The reaction O-SiH2I* + H2O2 → O-SiHI(OH)* + H2O (oxidant's insertion; following O-H* + SiH2I2 → O-SiH2I* + HI; the grafted Si is bonded to one O of the surface) on α-cristobalite SiO2(101) with 4.9 single silanols per nm² (1.63 nm² cell) was studied in r2SCAN+rVV10, where its ZPE correction to E_ads (before reaction) equals 0.07 eV.
Within r2SCAN+rVV10, the ligand transfer F* + HCl → Cl* + HF, which hands Cl to the added Ga atom (originally bonded to 6 F) on GaF3 (01-12) with one GaF3 unit added (2.01 nm² surface cell) is found to have a zero-point energy correction to the pre-reaction adsorption energy of 0.05 eV.
The reaction CBr4(g) → CBr3* + Br* (dissociative adsorption; CBr3 goes to the Ga atom and Br to the N atom) at two bonded surface atoms (bare Ga and bare N) on clean (10-10)-oriented GaN surface (1.32 nm² surface cell) was studied in r2SCAN+rVV10, where its ΔZPE_ads before reaction equals 0.01 eV and its ZPE contribution to the overall reaction energy, from the separated reactants to the product equals 0.00 eV.
The etch step (*Si)2(*SiF)SiF + F2(g) → (*Si)(*SiF)SiF2 + *SiF (F2 breaking the Si-Si back bond; biaxially strained by -2%) on silicon (100) surface in the 2×1 reconstruction with one fluorine atom at each end of every dimer (1.14 nm² surface cell) was studied in r2SCAN+rVV10, where its ZPE correction to E_ads (before reaction) equals 0.02 eV and its ZPE(product) − ZPE(separated reactants) equals 0.08 eV.
Within r2SCAN+rVV10, the reaction Cl(g) + H* → HCl(g) (abstraction by a radical) at a surface C atom on H-terminated 4H-SiC(000-1) (0.98 nm² supercell) (remark: a state is metallic, and so sensitive to the k-mesh; the surface has already gained unpaired spins) is found to have a ZPE correction to E_ads (before reaction) of 0.00 eV.
The reaction NH3(g) + CH3* → NH2* + CH4(g) (exchange with a surface group; the molecule's H atom bonds to the surface group's C atom, and the rest of the molecule stays on the surface) at a surface Ga atom on otherwise clean GaN(10-10), with one Si atom in the nearest like top site that isn't bonded to the site (a neighbouring N bears H, 1.32 nm² cell) was studied in r2SCAN+rVV10, where its ΔZPE_ads before reaction equals 0.13 eV and its zero-point vibrational contribution to the energy of reaction, from isolated reactants to isolated products equals 0.02 eV.